r2SCAN+rVV10//rev-vdW-DF2 run on elementary step SiHCl3* → SiHCl2* + Cl* on the Rh-precovered (20.2 per nm²) Si-terminated RhSi(011) surface of MnP type, axes b < a < c, slab area 1.58 × 10⁻¹⁴ cm² per cell (remark: not checked against measurements; an adsorbed state may be short-lived; it may split as it lands) finished: reaction energy at infinite separation of the adsorbed species = -3.03 eV
r2SCAN+rVV10 run on Gd-doped monoclinic Hf0.25Zr0.75O2 (P21/c) with Gd on 6.25% of cation sites and charge-compensating vacancies on 1.56% of O sites, unstressed, disorder represented by a single Zr23Hf7Gd2O63 quasirandom cell finished: crystal density = 6.835 g/cc, effective polar phonon frequency = 343 cm^-1
r2SCAN run on amorphous In-Ga-Zn oxide (In:Ga:Zn = 4:1:1), H on metal at interstitial H (charge -1) (remark: such values missed their lab check, which had only other elements; a learned potential made the glass; some sites aren't minima in HSE06; some sites include a lasting rearrangement of the glass; most sites probably have a lower form) finished: mean magnitude of the ²H quadrupolar coupling constant C_Q over 28 sites = 0.056 MHz, magnitude of the ²H NQCC C_Q, lowest of 28 sites = 0.028 MHz, ²H C_Q magnitude (max. of 28 sites) = 0.079 MHz, spread (1 s.d.) in the absolute value of the nuclear quadrupole coupling constant C_Q of ²H among 28 sites = 0.015 MHz, magnitude of the ²H quadrupole coupling constant C_Q (e²qQ/h), mean of 7 sites bonded to 2 In = 0.052 MHz
r2SCAN run on amorphous In-Ga-Zn oxide (In:Ga:Zn = 1:1:2), O atom (bonded to 2 In and 2 Zn; 3.30 Å from the defect) at an O vacancy holding one H (charge +1; as H on metal; the missing O was bonded to 1 In, 1 Ga and 2 Zn; nearest metals Ga at 1.8 Å, Zn at 2.2 Å, In at 2.5 Å, Zn at 2.9 Å and Ga at 3.2 Å) (remark: not checked against measurements; a learned potential made the glass; without the cell's charged background, about 0.2 eV higher per unit of positive charge; with the core hole its sign may differ) finished: initial-state O 1s core-level binding energy shift relative to the O average in the defect-free film = 0.06 eV, O 1s binding energy shift without final-state effects, relative to the same atom in the absence of the defect = -0.01 eV
HSE06+D3(BJ) run on a W vacancy near the interface of amorphous HfO2 on monolayer WSe2, 3.2 Å into the monolayer WSe2 from interface 1, at a site bonded to 6 Se, Fermi level at the VBM of monolayer WSe2, against bcc W (remark: one site in one model; a hybrid's energy for a metal is a doubtful reference; not checked against measurements) finished: E_f (q = -1) = 6.18 eV
r2SCAN run on V_N near the Si3N4/Si(001) interface, 0.5 Å on the Si side of interface 2, site bonded to 3 Si atoms (remark: one site in one model; one charge is only metastable; the carrier is trapped on other atoms nearby; its rebonding leaves an atom further out short of a bond; the same calculation in HSE06 missed its lab check) finished: +1/0 CTL with respect to the VBM of Si = -0.19 eV
ωB97M-V/SMD//B3LYP-D4 run on reaction of the HF2⁻ anion with Si(OH)3–OSi(OSiH3)3 (model compound for SiO2) that cleaves the Si–O linkage in water, 3 additional explicit water molecules, 1 M etchant, associative mechanism (remark: this method missed its lab check) finished: electronic energy ΔE of the product complex referenced to the free reactants = -68.2 kJ mol⁻¹
CCSD(T)//ωB97X-D3(BJ) run on the gas-phase dissociative ionization e⁻ + BMe2(tBu) → BMe2 + tBu⁺ + 2 e⁻ (remark: not checked against measurements) finished: 0 K thermochemical threshold energy = 10.84 eV
DD-PBE0 on HSE06 geometries run on theta-aluminium oxide, V_{O}–H_{i} complex, charge 0, spin 1/2, on the O site with 3 Al at a mean 1.79 Å, about Cs symmetry, nucleus: Al with 1 H at 1.72 Å and 5 O at 1.85 to 2.01 Å, 3.37 Å from the atom with the most spin (remark: this charge is never the stable one; the sign means little, as η is near 1) finished: aluminum-27 nuclear quadrupole coupling eQV_zz/h = 4.70 MHz
r2SCAN+rVV10 run on Sn_2 on Mo(110)-(2×1)-O (0.5 ML, threefold hollow sites), lowest-energy 2D structure, lying flat finished: shortest Sn-Sn internuclear distance in the cluster = 3.09 Å, shortest adsorbate–O(surface) distance = 2.31 Å, net Bader charge of the cluster = 0.86 e, Hirshfeld-partitioned net spin moment on the supported cluster = 0.0 μB, adhesion energy of the cluster to the support, without cluster relaxation energy (positive = attractive) = 4.92 eV
r2SCAN run on AlN (P63mc), ordered alloy with C on 1 of 8 Al sites, wurtzite structure, neutral Al7CN8 cell of symmetry Cm, in shear on (10-10) along [-12-10], other stresses relaxed (remark: the cell distorts with no load, and only one orientation of that was followed) finished: shear stress (true) at 1.4% applied shear strain = 1.48 GPa, shear stress (true) at 3.5% applied shear strain = 3.67 GPa, shear stress (true) at 7% applied shear strain = 7.09 GPa, shear stress (true) at 10.5% applied shear strain = 10.1 GPa, shear stress (true) at 14% applied shear strain = 12.5 GPa, shear stress (true) at 17.5% applied shear strain = 14.0 GPa
PBEsol (partly with r2SCAN force constants) + T-matrix and Boltzmann transport run on zinc-blende ZnSe (F-43m), C_{Zn} center, neutral point defects, number density 1·10²⁰ cm⁻³ (remark: the same calculation in r2SCAN missed its lab check; from a small supercell, whose images affect the defect strongly) finished: lattice thermal conductivity at 300 K with a boundary scattering length of 20 nm = 3.07 W m⁻¹ K⁻¹, lattice thermal conductivity at 300 K with a boundary scattering length of 100 nm = 5.23 W m⁻¹ K⁻¹, lattice thermal conductivity at 300 K with a boundary scattering length of 1000 nm = 7.91 W m⁻¹ K⁻¹
optB88-vdW//rev-vdW-DF2 run on the reaction AlCl2I* → AlClI* + Cl* on Al-terminated Ni2Al3(10-11) (remark: this method puts whole depositions too far uphill) finished: reaction energy at infinite separation of the adsorbed species = 0.04 eV
r2SCAN with HSE06 band edges run on GeSi3 (P-4m2, #115), substitutional Ce on the Ge site, alloy with an ordered atomic arrangement (remark: this method missed its lab check) finished: q_max (stable charge states) = 1 e, lowest stable net charge = -1 e
ωB97X-D3(BJ) run on gas-phase conversion of Ta(OH)3Cl2 to Ta(OH)4Cl via protonolysis by H2O with release of HCl finished: length of the reacting Ta–Cl bond in the first reactant = 2.40 Å, Mayer bond order (MBO) of the reactive Ta–Cl bond in the first reactant = 0.95, Hirshfeld charge q_Ta in reactant 1 = 0.80 e, r(H-O) for the reacting bond of reactant 2 = 0.96 Å, Mayer's bond order for the reacting hydrogen-oxygen bond in the second-listed reactant = 1.00
DD-r2SCAN run on monoclinic zirconium oxide (P2_1/c), C_{i} center, net spin moment: 0 μB for charge 0, 1 μB for charge -1, metastable defect configuration for charge 0 (remark: one charge is never the lowest (negative U); a lower electronic state was found; such values missed their lab check) finished: classical (Franck-Condon) emission energy for radiative electron capture at charge 0 = 0.56 eV, vertical excitation energy from the defect level to the CBM, initial charge state -1 = 3.54 eV
ωB97M-V/SMD//B3LYP-D4 with 12 explicit outer waters plus a DLPNO-CCSD(T) correction found without them run on the aqueous equilibrium [Ge(C2O4)2(H2O)2] ⇌ [Ge(C2O4)2(OH)(H2O)]⁻ + H⁺, ligand, in any protonation state: oxalate (remark: the same calculation in ωB97M-V/SMD missed its lab check; the method's mean absolute error on like measurements is 1.9 log units) finished: negative base-10 logarithm of the acid dissociation constant at 25 °C = 3.3
r2SCAN+rVV10 run on bare RuO2(110), reaction WF6 → WF5* + F* (dissociative adsorption), 1.18 nm² cell (remark: this method missed its lab check on barriers; r2SCAN+rVV10's magnetism here may be an artefact) finished: forward reaction barrier from the adsorbed state = 0.06 eV, E_TS relative to separated reactants = -1.44 eV, reverse activation energy = 0.45 eV, overall activation energy, largest rise from any state to a later one = 0.06 eV
RPBE on rescaled r2SCAN geometries run on titanium disilicide (TiSi2) (Cmcm), Cl_{i} center, preferred site, Cl with 4 Si and 3 Ti as neighbors, host Si displaced from regular lattice positions, HCl as Cl source and H2 as by-product (remark: not checked against measurements) finished: solution energy without ZPE correction = 6.84 eV, zero-point-corrected dissolution energy (zero-point term from r²SCAN) = 6.86 eV
r2SCAN-D4//rev-vdW-DF2 run on solid Ni(thd)2(tmeda), molecular solid, P21/c, 4 f.u. per primitive cell (remark: the same calculation in rev-vdW-DF2 missed its lab check on differences between like compounds) finished: magnitude of the static lattice energy (vibrations neglected) = 122.1 kJ mol⁻¹, enthalpy of sublimation at 298 K, estimated as the static sublimation energy minus 2RT = 117.2 kJ mol⁻¹, DFT-D4 dispersion term in the electronic sublimation energy = 93.1 kJ mol⁻¹
DD-r2SCAN run on zinc-blende InP (F-43m), Be on In's site next to P on In's site, in its lowest form at each charge finished: ε(0/-) − E_v = 1.31 eV, pressure coefficient of ε(0/-1) − E_V = 18 meV/GPa, d[E_C − ε(0/-1)]/dP = 70 meV/GPa
HSE06 run on O vacancy with added 2 F near the interface of SiO2 on the polar faces of 4H-SiC, in a-SiO2 0.7 Å from interface 2, the C-face 4H-SiC(000-1)/a-SiO2 interface (remark: one site in one model; its depth differs with its charge) finished: total spin magnetic moment (q = -2) = 0.00 μB
HSE06-D3(BJ)//r2SCAN+rVV10 run on (101)-oriented α-cristobalite SiO2 with 4.9 single surface silanol groups per square nanometer, etch step (*NH)SiF2(CH3) + HCl(g) → *NH2 + SiClF2(CH3)(g) (HCl breaking the last Si-N back bond), simulation box with 1.63 nm² in-plane area (remark: not checked against measurements) finished: reactant adsorption energy (negative if bound) = -0.36 eV, energy of reaction for infinitely separated reactants and products = 0.06 eV, ΔE_rxn (separated reactants → separated products, best site found) = -0.05 eV, reaction energy from separated reactants to adsorbed products = -0.46 eV, desorption energy of the gas-phase product = 0.52 eV
r2SCAN run on O-decorated V_N near the interface between SiO2 and the polar GaN surfaces, N-face GaN(000-1)/SiO2, interface no. 2, 5.9 Å on the GaN side (remark: one site in one model; not checked against measurements) finished: passivation energy referenced to molecular O2 (negative = exothermic, E_F at mid-gap of GaN) = -5.38 eV, passivation reaction energy (negative if exothermic) from H2O, releasing H2 (Fermi level at mid-gap of GaN) = -2.89 eV
harmonic transition-state theory on rev-vdW-DF2 run on reaction Ru(cymene)(tmm)* → Ru(CH2C(CH)CH2)(cymene)* + H* on Ru(0001) precovered with 3.8 NH per nm², 1.59 nm² cell, cymene: p-cymene, tmm: trimethylenemethane (remark: this method missed its lab check on clean surfaces' barriers; any barrier to entering the layer is left out; may be too fast, as any rise to the separated fragments isn't counted) finished: log10 γ (reaction probability per gas-phase collision with the surface, no blocking by the layer, 300 °C) = -0.3
r2SCAN run on non-polar orthorhombic (Pbcn) Hf0.75Zr0.25O2 with Si on 3.12% of the cation sites, stress-free, one quasi-random Hf23Zr8SiO64 cell (remark: not checked against measurements) finished: shortest pseudocubic lattice parameter = 4.907 Å, second-longest pseudocubic lattice parameter = 5.196 Å, longest pseudocubic lattice constant = 5.703 Å
PBEsol on HSE06 geometries run on monoclinic gallia, Li_{Ga} center, charge -1, spin 1/2, on the Ga site with 4 O at a mean 1.84 Å, about Cs symmetry, nucleus: Ga with 6 O at 1.93 to 2.12 Å, 4.7 Å from the atom with the most spin, mean of 2 alike finished: ⁶⁹Ga nuclear quadrupole coupling eQV_zz/h = 12.0 MHz, ∫(ρ↑ − ρ↓) dV over the atom's Voronoi cell = 0.000 electrons
HSE06 run on zinc-blende GaAs (F-43m), As on Ga's site next to O on As's site, charge 0, spin 1/2, about C3v symmetry, nucleus: As with 4 Ga at 2.45 to 2.51 Å, 4.54 Å from the atom with the most spin, mean of 6 alike (remark: this charge is never the stable one; the cell is far too small for this state) finished: quadrupole coupling constant e²qQ/h of ⁷⁵As = -27.4 MHz, η_Q = 0.78, ∫(ρ↑ − ρ↓) dV over the atom's Voronoi cell = 0.014 electrons, atomic s spin population ρ_s (PAW sphere) = 0.003 electrons, local p-channel spin population (PAW-sphere projection) = 0.002 electrons, d-projected spin magnetization within the atom's PAW sphere = 0.001 electrons
r2SCAN run on a-InZnO (In:Zn = 2:1), O atom (bonded to 4 In; 3.10 Å from the defect) at an O vacancy holding one H (charge +1; as H on metal; the missing O was bonded to 4 In; nearest metals In at 1.9 Å, In at 2.1 Å, In at 2.4 Å, In at 2.6 Å and In at 3.3 Å) (remark: such values missed their lab check; a learned potential made the glass) finished: ¹⁷O quadrupolar coupling constant C_Q = 2.17 MHz, asymmetry parameter η of the electric field gradient tensor = 0.48
harmonic transition-state theory on optB88-vdW//rev-vdW-DF2 run on Ti(C6H6)2* dissociation into Ti(C6H6)* and C6H6* on the Si/Ti-terminated Ti5Si3(0001) surface (remark: the same calculation in rev-vdW-DF2 missed its lab check on barriers) finished: base-10 logarithm of the forward reaction rate constant in s⁻¹ at 200 °C = 5.9, base-10 logarithm of the forward reaction rate constant in s⁻¹ at 300 °C = 7.2, base-10 logarithm of the forward reaction rate constant in s⁻¹ at 400 °C = 8.1, log10 of the reactive sticking coefficient at 300 °C = 0.0
rev-vdW-DF2 run on HfO2(-111) (monoclinic, hydroxylated, terminal OH 2.3/nm², bridging OH 2.3/nm²), band of the bend of OH bonded to two Hf (the 2nd highest in wavenumber of 3 such; one mode per cell) at the reacting site before the step O-H* + HfCp2Cl2 → O-Hf(C5H5)2Cl* + HCl, computational cell 1.3 nm² in area (remark: such values missed their lab check in r2SCAN+rVV10; other bonds also changed, which the equation doesn't show) finished: harmonic vibrational wavenumber ν̃ = 708 cm^-1
r2SCAN on HSE06 geometries run on 4H-carborundum (P6_3mc), Sc_{Si}–O_{i} complex, 4H polytype, charge 0, spin 1/2, on the quasi-cubic site of Si, about Cs symmetry, nucleus: Si with 4 C at 1.83 to 1.88 Å, 1.83 Å from the atom with the most spin, mean of 2 alike finished: ∫(ρ↑ − ρ↓) dV over the atom's Voronoi cell = 0.001 electrons